| Compound | Symmetry | Theory | Remark | Density of states within about 0.4 eV of the Fermi level [states/eV per atom] | Spin polarisation near the Fermi level [%] | Largest spin moment on one atom [μB] |
|---|---|---|---|---|---|---|
| rhombohedral Co3Pu | R-3m | rVV10 | doubtful | 2.110 | 77.37 | 4.728 |